crystal & symmetry & functional & remark & polycrystalline shear wave velocity [km/s] & θ_D from elastic constants [K] \\
\hline
Cd3Hg2S2Se4Zn & P1, No. 1 & DFT (PBEsol) & doubtful: it relaxed to a cell whose proportions differ from the given one's by over 8% & 1.663 & 187.9 \\
AuHfNZr2 & P4/mmm, No. 123 & DFT (PBEsol) & - & 2.733 & 353.5 \\
Hf6Pt3Re2W & Cmmm, No. 65 & r2SCAN meta-GGA & - & 2.182 & 278.6 \\
AuCo2Ni6Pd5 & C2, No. 5 & EAM (force field) & - & 2.030 & 289.8 \\